DFT results

compound & space group & theory & remark & result \\
\hline
LiMn3O4 & I-42m & r²SCAN+U & - & maximum local moment m_max 4.05 μB; Js 0.00 T \\
orthorhombic KCuCrS₃ & Cmcm, No. 63 & r2SCAN meta-GGA & - & maximum local moment m_max 2.72 μB; Js 0.21 T; magnitude of the spin polarisation of the Fermi-level density of states 77 %; energetic preference for ferromagnetism over the lowest-lying alternative ordering 2 meV per magnetic atom \\
monoclinic NaCoZr₂F₁₁ & C2/m, No. 12 & r²SCAN+U & the magnetic order is undecided & maximum local moment m_max 2.66 μB; Js 0.00 T; energetic preference for ferromagnetism over the lowest-lying alternative ordering 0.0 meV per magnetic atom \\
Cr3Ga & Pm-3n & r2SCAN meta-GGA & - & maximum local moment m_max 2.96 μB; Js 0.00 T; magnitude of the spin polarisation of the Fermi-level density of states 0.0 %; energetic preference for ferromagnetism over the lowest-lying alternative ordering -204 meV per magnetic atom \\
cubic titanium(II) bromide & Fd3̄m, No. 227 & r²SCAN+U+rVV10 & - & maximum local moment m_max 1.62 μB; Js 0.00 T; energetic preference for ferromagnetism over the lowest-lying alternative ordering -21 meV per magnetic atom \\
orthorhombic LiV₂Cl₆ & Pnn2, No. 34 & r2SCAN meta-GGA & - & maximum local moment m_max 2.18 μB; Js 0.31 T; magnitude of the spin polarisation of the Fermi-level density of states 100 %; energetic preference for ferromagnetism over the lowest-lying alternative ordering 8 meV per magnetic atom \\
KMnNi3As3 & Cmcm & r²SCAN+rVV10 & - & maximum local moment m_max 4.10 μB; Js 0.00 T; magnitude of the spin polarisation of the Fermi-level density of states 0.0 %; energetic preference for ferromagnetism over the lowest-lying alternative ordering -22 meV per magnetic atom \\
tetragonal LaCoC & P4₂/mmc, No. 131 & DFT (PBE) & - & maximum local moment m_max 0.61 μB; Js 0.00 T; magnitude of the spin polarisation of the Fermi-level density of states 0.0 %; energetic preference for ferromagnetism over the lowest-lying alternative ordering -9 meV per magnetic atom \\